Simulation summary

Formula  Method  Remark  Relative energy of substitutional N, referenced to the most stable N state there [eV]  Energy of N in the interstitial position above its ground-state configuration there [eV]
in-plane diffusion of N in the Σ3 (112)/[11̄0] symmetric tilt GB of BCC Mo  GGA-PBEsol  the same calculation in r2SCAN missed its lab check  2.04  0.00